First-principles data

Formula, Space group, Case, Method, Remark, ¹⁷⁷Hf isotropic hyperfine parameter a_iso [MHz], Dipolar ¹⁷⁷Hf hyperfine coupling constant T (A∥ = a_iso + 2T) [MHz]
monoclinic HfO2, P21/c, "interstitial F next to interstitial H, charge +1, spin 1/2, about C1 symmetry, nucleus: Hf with 7 O at 2.07 to 2.20 Å, 2.17 Å from the atom with the most spin", PBEsol on HSE06 geometries, the isotropic part lacks core polarization, -16.4, -0.62
zircon-type hafnium orthosilicate, -, "Hf vacancy defect, charge -1, spin 1/2, about C1 symmetry, nucleus: Hf with 8 O at 1.97 to 2.36 Å, 2.36 Å from the atom with the most spin", DD-PBE0 on HSE06 geometries, this charge is never the stable one; the isotropic part lacks core polarization, -12.1, -0.48